TM run on (110) TiPtAu surface [#129], 9.5 Å thick (remark: doubtful) finished: electronic DOS in a window of about ±0.2 eV centered on the Fermi energy = 0.610 states/eV per atom
r2SCAN+SOC run on Ba2AgSi [R3m], (11-20) surface, 6.8 Å film finished: electronic DOS in a window of about ±0.2 eV centered on the Fermi energy = 0.456 states/eV per atom
GAM run on YCuAs2 [I4/mmm], (100) surface, 7.7 Å film finished: electronic DOS in a window of about ±0.2 eV centered on the Fermi energy = 0.367 states/eV per atom
DFT (r2SCAN) run on Sc2HfGa, film with its surfaces parallel to the (110) planes, ~9 Å thick, indexed on the ordered crystal's axes, outermost Ga replaced by Al finished: electronic DOS in a window of about ±0.2 eV centered on the Fermi energy = 1.176 states/eV per atom
DFT-PBEsol run on CoNiSi [Pnma], (001) surface, 3.5 Å film finished: electronic DOS in a window of about ±0.2 eV centered on the Fermi energy = 1.333 states/eV per atom, degree of spin polarisation around EF = -70.59 %, largest local magnetic moment (spin contribution) = 0.724 μB
r2SCAN+SOC run on WPt5 [#65] finished: electronic DOS in a window of about ±0.2 eV centered on the Fermi energy = 0.811 states/eV per atom
DFT (r2SCAN) run on Ti3Ir [#71] finished: electronic DOS in a window of about ±0.2 eV centered on the Fermi energy = 0.984 states/eV per atom, mean Fermi velocity ⟨vF⟩ = 2.910 10⁵ m/s
r2SCAN+SOC run on LaRhPF [P4/nmm], (100) surface, 3.9 Å film finished: electronic DOS in a window of about ±0.2 eV centered on the Fermi energy = 0.382 states/eV per atom
HSE12s run on (0001) Ca2Ag6Zn surface [#164], 12.1 Å thick (remark: doubtful) finished: electronic DOS in a window of about ±0.2 eV centered on the Fermi energy = 0.245 states/eV per atom
r2SCAN+SOC run on (100) Ir8Cu surface [#139], 12.1 Å thick finished: electronic DOS in a window of about ±0.2 eV centered on the Fermi energy = 1.229 states/eV per atom
N12 run on ZrIrGa2 [#63] finished: electronic DOS in a window of about ±0.2 eV centered on the Fermi energy = 0.434 states/eV per atom
r2SCAN+SOC run on Ti3InN [C2/m] finished: electronic DOS in a window of about ±0.2 eV centered on the Fermi energy = 0.616 states/eV per atom
DFT-PBEsol run on Sc2GaSn3 [I41/amd], (001) surface, 7.5 Å film finished: electronic DOS in a window of about ±0.2 eV centered on the Fermi energy = 0.769 states/eV per atom
DFT (r2SCAN) run on (010) Fe2HfSi2 surface [#57], 3.5 Å thick (remark: doubtful) finished: electronic DOS in a window of about ±0.2 eV centered on the Fermi energy = 0.549 states/eV per atom, degree of spin polarisation around EF = -3.06 %, largest local magnetic moment (spin contribution) = 2.368 μB
optB88-vdW run on (11-20) BaGeAs surface [#187], 13.7 Å thick finished: electronic DOS in a window of about ±0.2 eV centered on the Fermi energy = 0.252 states/eV per atom
DFT (r2SCAN) run on (11-20) Sc2AsS surface [#166], 3.7 Å thick finished: electronic DOS in a window of about ±0.2 eV centered on the Fermi energy = 0.657 states/eV per atom